First-principles data

Q: What does HSE06 on r2SCAN+rVV10 geometries give for antipolar orthorhombic (Pbca) HfO2 with Y on 6.25% of the cation sites and compensating vacancies on 1.56% of the O sites (clamped to the polar phase's (111) plane at +2% biaxial strain, in its own lowest orientation, one quasi-random Hf30Y2O63 cell) (remark: not checked against measurements)?
A: The energy difference from the polar Pca2_1 film, E − E_film(Pca2_1) is -5.9 meV per formula unit.

Q: What does r2SCAN+rVV10 give for antipolar orthorhombic Pbca HfO₂ with a scandium cation fraction of 6.25% and a compensating oxygen-vacancy concentration of 1.56% of O sites (clamped to the polar phase's (111) plane at -3% biaxial strain, in its own lowest orientation, one quasi-random Hf30Sc2O63 cell) (remark: not checked against measurements)?
A: The energy difference from the polar Pca2_1 film, E − E_film(Pca2_1) is -29.9 meV per formula unit.